r²SCAN+D3(BJ) run on Hg2SbPO4I2 in Pm (remark: doubtful: the cell and its end members may not have kept one structure) finished: energy relative to the composition-weighted average of HgSbO2I and HgPO2I in their P21/m forms = 20.80 meV per atom
HSE06 run on TiGe in Cmcm finished: volume per atom = 17.7 A^3/atom
HSE06 run on ordered AlSb0.25P0.75 in P21, #4, constrained to the Al4SbAs3 lattice (remark: without LO-TO splitting) finished: highest phonon wavenumber at q = 0 (without LO–TO splitting) = 409 cm^-1
AM05 run on Zr2VMo in Fm-3m, #225 (remark: not the ground state) finished: DOS within ~0.2 eV of EF = 1.359 states/eV per atom, average Fermi velocity = 3.724 10⁵ m/s, spin polarisation in the vicinity of the Fermi level = -17.32 %, maximum site-projected spin moment = 1.833 Bohr magnetons
BEEF-vdW run on V6Mo3AlZn2 in Immm, #71 finished: DOS within ~0.4 eV of EF = 1.074 states/eV per atom, energy relative to the composition-weighted average of V2MoAl and V2MoZn in their Fm-3m forms = -0.936 meV per atom
GGA-PBEsol run on Cs2AcLaSeS3 in Pm, #6 finished: εs = 12.9
WC run on PtCuNi2 in P4/mmm, #123 finished: total magnetic moment per atom = 0.26 Bohr magnetons per atom
LDA run on Sr4SnAs in Cmcm finished: formation enthalpy = -0.73 eV atom⁻¹
LDA run on ScAu4 in I4/m, #87 finished: DOS within ~0.2 eV of EF = 0.293 states/eV per atom
GGA-PBEsol run on AcScF6 in R-3m, #166, under an applied pressure of 8 GPa (remark: without LO-TO splitting) finished: highest phonon wavenumber at q = 0 (without LO–TO splitting) = 606 cm^-1
HSE06 run on Ir3Co in Pm-3m, #221, constrained to the Ir3Rh lattice (remark: without LO-TO splitting) finished: highest phonon wavenumber at q = 0 (without LO–TO splitting) = 206 cm^-1
AM05 run on La3SnO in Pm-3m (remark: without LO-TO splitting) finished: highest phonon wavenumber at q = 0 (without LO–TO splitting) = 368 cm^-1
vdW-DF run on Ta2SiC in R-3m (remark: doubtful: it includes the strain energy of another functional's geometry) finished: formation enthalpy = -0.33 eV atom⁻¹
r²SCAN run on ScPtPdIn in F-43m, -1.2% biaxial strain in the (111) plane (remark: without LO-TO splitting) finished: highest phonon wavenumber at q = 0 (without LO–TO splitting) = 226 cm^-1
r²SCAN+rVV10 run on L12 FePd3 in Pm-3m finished: DOS within ~0.2 eV of EF = 0.604 states/eV per atom, average Fermi velocity = 3.927 10⁵ m/s, spin polarisation in the vicinity of the Fermi level = -47.31 %, maximum site-projected spin moment = 3.499 Bohr magnetons; vs expt.: ordered moment = 3 μB (Cu3Au (L1_2) type, ordered, for Fe, extrapolated to 0 K, neutron diffraction and magnetization)
MACE-MPA-0 (machine-learned potential) run on Sc2SeP in P63/mmc, #194 finished: formation enthalpy = -1.65 eV atom⁻¹